Q: What does hybrid DFT (HSE06) give for CaRh2Sn7 (space group I4/mmm, #139)?
A: The atomic volume is 23.1 Å^3/atom.

Task: estimate the MACE-MPA-0 (machine-learned potential) result for CoFe2 (space group I4/mmm, #139).
Answer: bulk elastic modulus 220 GPa

Task: estimate the HSEsol result for FeCo2Ni2 (space group R3m) (+0.75% biaxial strain in the (0001) plane) (remark: doubtful: the cells may be in different spin or electronic states, so their differences needn't come from the stated change).
Answer: net magnetic moment μ 1.71 μB per atom

Task: estimate the DFT (r2SCAN) result for a two-dimensional crystal of S2Sb2Se.
Answer: unit-cell parameter a 3.873 angstrom, length of lattice vector b 11.16 angstrom, average nearest-neighbor distance ⟨dNN⟩ 2.524 angstrom, thickness between the outermost atoms 5.250 angstrom, shortest bond length from Sb to its first coordination sphere 2.422 angstrom and longest Sb–neighbour distance in the first coordination sphere 3.220 angstrom

Q: What does DFT (r2SCAN) give for Y2CuZn4Ga3 (space group P-4m2)?
A: The bulk elastic modulus is 91 GPa.

Q: What does HISS give for CdCo6Hf4Mg3 (space group Pm, #6)?
A: The density of states N(E) averaged over approximately EF ± 0.4 eV is 0.548 states/eV per atom.

Q: What does EAM (force field) give for Ni3Cu7 (space group Cm)?
A: The lowest optical phonon frequency at Γ (imaginary shown as negative) is 97.40 cm^-1.

Task: estimate the LDA (VWN) result for CCl2Lu2 (space group R-3m, #166) (+1% uniaxial strain parallel to [1-100]).
Answer: calculated energy band gap 0.78 eV

Q: What does DFT (PBEsol) give for LaO6RuSb (space group P312, #149)?
A: The unit-cell parameter a is 5.274 angstrom, the c is 5.127 angstrom, the density is 6.154 g/cc and the average nearest-neighbor distance ⟨dNN⟩ is 2.036 angstrom.

Q: What does MACE-MPA-0 (machine-learned potential) give for SnTe3Zn2 (space group P-3m1, #164) (remark: without LO-TO splitting)?
A: The highest phonon wavenumber at q = 0 (without LO–TO splitting) is 127 cm^-1.

Q: What does PET-OMat-S (machine-learned potential) give for Co2MgZr (space group Fm-3m, #225)?
A: The lowest optical phonon frequency at Γ (imaginary shown as negative) is 184.4 cm^-1.

Task: estimate the DFT (PBEsol) result for GdO2 (space group C2/m, #12).
Answer: unit-cell parameter a 6.545 angstrom, length of lattice vector b 3.877 angstrom, c 6.277 angstrom, density 7.964 g/cc, average nearest-neighbor distance ⟨dNN⟩ 2.002 angstrom and cell angle beta (conventional cell) 97.70 °

Q: What does DFT (PBEsol) give for As3Ga2K2 (space group P2_1/c, #14)?
A: The directionally averaged hole effective mass (harmonic mean) is 0.372 m0.

Task: estimate the rVV10 result for C4H10Br2CuN10 (space group P-1) (at 2 GPa).
Answer: net magnetic moment μ 0.04 μB per atom

Q: What does DFT (PBEsol) give for Cd2Pb3S5 (space group C2/m, #12)?
A: The electron effective mass is 0.29 m0.

Q: What does DFT (r2SCAN) give for C10H10AgN2S8 (space group P-1, #2) (remark: doubtful: it includes the strain energy of another functional's geometry)?
A: The E_f is 0.01 eV per atom.